tetragonal Na2MgB4N4H20 (space group I4_1/a, tetragonal) / DFT (r2SCAN) / elastic modulus c16: -0.7 GPa
hexagonal Rh-Pd-Pt compound RhPd2Pt (space group P6_3/mmc, hexagonal) / DFT (r2SCAN) / elastic modulus c11: 343 GPa / elastic modulus c12: 170 GPa / elastic modulus c13: 136 GPa / elastic modulus c33: 333 GPa / elastic modulus c44: 52.9 GPa
Ba(OH)2·3H2O (space group Pnma) / r2SCAN+rVV10 / elastic modulus c44: 17.0 GPa / elastic modulus c55: 19.2 GPa / elastic modulus c66: 22.6 GPa
monoclinic ordered Ba0.75Sr0.25Y2CuO5 (space group Pm, monoclinic) / DFT (r2SCAN) / elastic modulus c44: 52.6 GPa / elastic modulus c55: 89.3 GPa / elastic modulus c66: 52.9 GPa / elastic modulus c15: 0.1 GPa / elastic modulus c25: -0.1 GPa / elastic modulus c35: 1.5 GPa
triclinic C6H8Cu2I2N2 (space group P-1, triclinic) / r2SCAN+rVV10 / elastic modulus c24: 4.1 GPa / elastic modulus c25: 2.2 GPa / elastic modulus c26: -1.0 GPa / elastic modulus c34: 2.1 GPa / elastic modulus c35: 10.8 GPa / elastic modulus c36: -0.2 GPa
Li(N2H4)(BH4) (space group Cc) / r2SCAN+rVV10 / elastic modulus c44: 6.8 GPa / elastic modulus c55: 8.7 GPa / elastic modulus c66: 5.2 GPa / elastic modulus c15: 2.4 GPa / elastic modulus c25: 0.2 GPa / elastic modulus c35: 0.9 GPa
monoclinic lanthanum iron carbide La3FeC4 (space group C2/m, monoclinic) / DFT (r2SCAN) / elastic modulus c11: 232 GPa / elastic modulus c12: 36.6 GPa / elastic modulus c13: 77.2 GPa / elastic modulus c22: 135 GPa / elastic modulus c23: 61.0 GPa / elastic modulus c33: 119 GPa
monoclinic Mg(NO3)3 (space group Cc, monoclinic) / DFT (r2SCAN) / elastic modulus c46: -6.5 GPa
monoclinic BiFeO3 (bismuth ferrite) (space group C2/c, monoclinic) / r2SCAN+U / elastic modulus c44: 58.4 GPa / elastic modulus c55: 64.4 GPa / elastic modulus c66: 65.8 GPa / elastic modulus c15: 12.9 GPa / elastic modulus c25: -3.3 GPa / elastic modulus c35: 0.2 GPa
monoclinic Ba-Mg-In compound BaMg9In3 (space group C2/m, monoclinic) / DFT (r2SCAN) / elastic modulus c46: 0.6 GPa
Bi6TiO8(PO4)2 (space group C2) / DFT (r2SCAN) / elastic modulus c46: -0.4 GPa
monoclinic Y6C3Se2 (space group C2/m, monoclinic) / DFT (r2SCAN) / elastic modulus c46: 11.4 GPa
triclinic Ca2MgFe(CO3)4 (space group P-1, triclinic) / r2SCAN+U / elastic modulus c44: 52.4 GPa / elastic modulus c55: 57.3 GPa / elastic modulus c66: 27.6 GPa / elastic modulus c14: -1.7 GPa / elastic modulus c15: -18.5 GPa / elastic modulus c16: 13.7 GPa
orthorhombic calcium manganese selenide Ca2MnSe3 (space group Cmcm, orthorhombic) / r2SCAN+rVV10 (remark: elastically unstable) / elastic modulus c44: -2.2 GPa / elastic modulus c55: 28.0 GPa / elastic modulus c66: 29.5 GPa
TiW7 (space group R-3m) / DFT (r2SCAN) / elastic modulus c11: 468 GPa / elastic modulus c12: 196 GPa / elastic modulus c13: 206 GPa / elastic modulus c33: 466 GPa / elastic modulus c44: 146 GPa / elastic modulus c14: 15.1 GPa
orthorhombic BaBAsS4 (space group Pnma, orthorhombic) / r2SCAN+rVV10 / elastic modulus c44: 9.5 GPa / elastic modulus c55: 12.0 GPa / elastic modulus c66: 4.8 GPa
tetragonal palladium silver sulfide Pd5AgS (space group P4/mmm, tetragonal) / DFT (r2SCAN) / elastic modulus c11: 201 GPa / elastic modulus c12: 153 GPa / elastic modulus c13: 116 GPa / elastic modulus c33: 224 GPa / elastic modulus c44: 31.0 GPa / elastic modulus c66: 80.5 GPa
HfCuAs2 (space group P4/nmm) / DFT (r2SCAN) / elastic modulus c11: 192 GPa / elastic modulus c12: 93.1 GPa / elastic modulus c13: 90.2 GPa / elastic modulus c33: 172 GPa / elastic modulus c44: 45.1 GPa / elastic modulus c66: 62.6 GPa
Ba3SrMg2 (space group P4mm) / DFT (r2SCAN) / elastic modulus c11: 24.4 GPa / elastic modulus c12: 7.9 GPa / elastic modulus c13: 8.2 GPa / elastic modulus c33: 21.4 GPa / elastic modulus c44: 10.8 GPa / elastic modulus c66: 13.2 GPa
orthorhombic cerium nickel carbide CeNiC2 (space group Amm2, orthorhombic) / DFT (r2SCAN) / elastic modulus c11: 195 GPa / elastic modulus c12: 66.0 GPa / elastic modulus c13: 77.7 GPa / elastic modulus c22: 324 GPa / elastic modulus c23: 124 GPa / elastic modulus c33: 251 GPa
tetragonal Mg3GeTe4 (space group I-42m, tetragonal) / r2SCAN+rVV10 / elastic modulus c11: 43.5 GPa / elastic modulus c12: 33.2 GPa / elastic modulus c13: 33.2 GPa / elastic modulus c33: 44.3 GPa / elastic modulus c44: -0.5 GPa / elastic modulus c66: 6.4 GPa
orthorhombic barium strontium zinc phosphide BaSrZnP2 (space group Cmc2_1, orthorhombic) / r2SCAN+rVV10 / elastic modulus c11: 107 GPa / elastic modulus c12: 34.4 GPa / elastic modulus c13: 29.8 GPa / elastic modulus c22: 84.4 GPa / elastic modulus c23: 39.0 GPa / elastic modulus c33: 56.8 GPa
tetragonal Sc-Hf-Ir compound Sc2HfIr3 (space group P4/mmm, tetragonal) / DFT (r2SCAN) / elastic modulus c11: 303 GPa / elastic modulus c12: 96.4 GPa / elastic modulus c13: 139 GPa / elastic modulus c33: 275 GPa / elastic modulus c44: 83.7 GPa / elastic modulus c66: 75.5 GPa
ThMg2 (space group Fd-3m) / DFT (r2SCAN) / elastic modulus c11: 86.4 GPa / elastic modulus c12: 33.6 GPa / elastic modulus c44: 17.5 GPa